VB in Pnma was studied in GGA-PBEsol, where its enthalpy of formation equals -0.90 eV atom⁻¹. As measured, VB (Cmcm) has a formation enthalpy of -138.49 kJ/mol (298 K).

Sb substituting for P in ZnFePO5 in P-1 (1 in 4) was studied in r²SCAN, where its ΔE<sub>sub</sub> equals 4.90 eV.

Within GGA-PBEsol, a (010)-oriented BeZnS<sub>2</sub> surface in Pmc2<sub>1</sub> (6.3 Å slab) is found to have a VBM depth below vacuum of 6.08 eV.

Within HSE, a (100)-oriented LiCdPSe<sub>4</sub> surface in I-4 (12.4 Å slab) is found to have a surface energy γ of 0.21 J/m^2.

a (110)-oriented Hf<sub>5</sub>RuRh<sub>4</sub> surface in P4/mmm (4.6 Å slab) was studied in GGA-PBEsol, where its calculated E<sub>gap</sub> equals 0.00 eV.

Within mBEEF, a neutral Sn vacancy in Sc2ZnSnN4 in Pm (32-atom cell) (remark: doubtful) is found to have a calculated largest eigenvalue gap in the neighborhood of the Fermi level of 0.780 eV.

Ru2OsP12 in P1 was studied in HSE, where its calculated E<sub>gap</sub> equals 1.99 eV.

The v<sub>Mg</sub><sup>×</sup> defect in MgScTiS<sub>4</sub> in Imma (28-atom simulation cell, with respect to the elemental phases) was studied in DFT-LDA (remark: doubtful: it includes the strain energy of another functional's geometry), where its ΔE<sub>f</sub> equals 1.88 eV.

Within r²SCAN, FeRh<sub>2</sub>Al<sub>8</sub> in Immm (remark: not the ground state) is found to have an enthalpy of formation of -0.54 eV atom⁻¹.

Within HSE, the v<sub>Sn</sub><sup>×</sup> defect in LaAu<sub>5</sub>Ga<sub>2</sub>Sn in P4/mmm (36-atom supercell) is found to have a mean density of states in a window of roughly ±0.4 eV centred on E<sub>F</sub> of 0.308 states/eV per atom.

The (100) surface of Ti6Ni2N in C2/m (15.1 Å film) was studied in HSE (remark: doubtful: it includes the strain energy of another functional's geometry), where its surface energy γ equals 2.49 J/m^2.

a (100)-oriented BaAg<sub>2</sub>Bi<sub>2</sub> surface in P4/nmm (7.4 Å slab) was studied in r²SCAN, where its average nearest-neighbor distance ⟨d<sub>NN</sub>⟩ equals 3.002 Å, its vertical distance between the film's topmost and bottommost nuclei equals 5.479 Å and its shortest interatomic distance d<sub>min</sub> equals 2.840 Å.

CaTa2Ru3 in P4/mmm was studied in HSE12s, where its calculated E<sub>gap</sub> equals 0.00 eV.

Within GGA-PBEsol, a (010)-oriented Ca<sub>3</sub>YHf<sub>2</sub>As<sub>6</sub> surface in C2/m (11.9 Å slab) is found to have a vacuum work function of 4.55 eV.

a (110)-oriented Z-phase NbCrN surface (10.6 Å slab) was studied in DFT-LDA, where its calculated E<sub>gap</sub> equals 0.00 eV.

ZrPt4Pd in Cmcm was studied in GGA-PBEsol, where its enthalpy of formation equals -0.72 eV atom⁻¹.

Within DFT-LDA, a (11-20)-oriented RbCoBiCl<sub>6</sub> surface in P312 (6.7 Å slab) is found to have a magnetic moment of 0.33 μ_B/atom.

Ti2Au in I4/mmm was studied in EAM (force field) (remark: doubtful: it relaxed to a cell whose proportions differ from the given one's by over 8%), where its average volume per atom equals 18.0 Å³ per atom.

Within HSE, the Li<sub>Ti</sub> defect in HfGa2-type TiAl<sub>2</sub> (substituted fraction x = 1/8) is found to have a ΔE<sub>sub</sub> of 1.20 eV.

The Sb<sub>Se</sub> defect in Gd<sub>5</sub>Se<sub>2</sub>O<sub>10</sub>Br<sub>3</sub> in C2/m (substituted fraction x = 1/4) was studied in GGA-PBEsol, where its maximum atom-resolved spin moment equals 6.862 μ_B.

Within r²SCAN, the Cu<sub>V</sub> defect in B2 VRu in Pm-3m (12.5% Cu substitution) is found to have a lattice constant a of 2.979 Å, a ⟨d⟩ from the doped site to its 8 NNs of 2.594 Å and a lattice volume change on a per-atom basis of -0.772 %.

Sc<sub>6</sub>Ir<sub>5</sub>Pt in Cmmm was studied in PET-OMAD-S (machine-learned potential), where its average volume per atom equals 16.4 Å³ per atom.

a (110)-oriented BaZn<sub>2</sub> surface in Imma (6.3 Å slab) was studied in GGA-PBEsol, where its average nearest-neighbor distance ⟨d<sub>NN</sub>⟩ equals 2.771 Å, its vertical distance between the film's topmost and bottommost nuclei equals 4.888 Å and its shortest interatomic distance d<sub>min</sub> equals 2.549 Å.

δ-AuSn was studied in GGA-PBEsol, where its mean density of states in a window of roughly ±0.4 eV centred on E<sub>F</sub> equals 0.333 states/eV per atom.